Calculated properties

crystal & space group & system & theory & remark & result \\
\hline
AgAlTe2 & I-42d & -3% biaxial strain in the (100) plane & PET-MAD-S 1.6+D3(BJ) (machine-learned potential) & - & elastic strain energy 8.359 meV per atom; ⟨σ$_∥$⟩ (tension positive) -1.486 GPa \\
La$_3$Y$_3$P$_2$As$_4$ & C2 & -1.5% uniaxial strain along [010] & SevenNet-0 (machine-learned potential) & - & elastic strain energy 1.398 meV per atom; longitudinal stress in uniaxial tension (+) or compression (−) -1.113 GPa \\
beta-lead dioxide & - & +4.5% shear strain between [001] and [110] & SevenNet-0 (machine-learned potential) & - & elastic strain energy 3.717 meV per atom; τ$_{shear}$ 1.804 GPa \\
InAl2Sb3 & Imm2 & +0.75% shear strain between [010] and [100] & LDA & - & elastic strain energy 0.105 meV per atom; τ$_{shear}$ 0.150 GPa \\
Cd2Sn2PSb3 & C2 & +2.4% biaxial strain in the (001) plane, other dimensions held & MACE-MPA-0+D3(BJ) (machine-learned potential) & - & elastic strain energy 10.35 meV per atom; ⟨σ$_∥$⟩ (tension positive) 2.070 GPa \\
AlGa$_4$NP$_4$ & P1 & -2.4% biaxial strain in the (001) plane & GFN1-xTB (tight binding) & - & elastic strain energy 9.793 meV per atom; ⟨σ$_∥$⟩ (tension positive) -3.329 GPa \\
TiCo$_7$ & Fm-3m & -2.25% biaxial strain in the (001) plane, other dimensions held & GGA-PBEsol & - & elastic strain energy 18.02 meV per atom; ⟨σ$_∥$⟩ (tension positive) -12.07 GPa \\
CoGaGe & P4/nmm & +1.2% biaxial strain in the (001) plane & MACE-MPA-0 (machine-learned potential) & - & elastic strain energy 2.559 meV per atom; ⟨σ$_∥$⟩ (tension positive) 2.322 GPa \\
Fe4PtPd & F-43m & +1% uniaxial strain along [001] & GGA-PBEsol & - & elastic strain energy 0.804 meV per atom; longitudinal stress in uniaxial tension (+) or compression (−) 2.122 GPa \\
MgAu2Ga & Fm-3m & +0.8% biaxial strain in the (001) plane & GGA-PBEsol & doubtful: the k-mesh, or the interpolation on it, may be too coarse & elastic strain energy -0.584 meV per atom; ⟨σ$_∥$⟩ (tension positive) -0.195 GPa \\
Y$_8$C$_2$BiPb$_3$ & Amm2 & +1.6% biaxial strain in the (001) plane, other dimensions held & PET-MAD-S 1.6 (machine-learned potential) & - & elastic strain energy 6.876 meV per atom; ⟨σ$_∥$⟩ (tension positive) 2.520 GPa \\
Ca$_2$Au$_2$Cu$_3$ & C2/m & +2.4% uniaxial strain along [001], other dimensions held & SevenNet-0 (machine-learned potential) & - & elastic strain energy 3.187 meV per atom; longitudinal stress in uniaxial tension (+) or compression (−) 2.176 GPa \\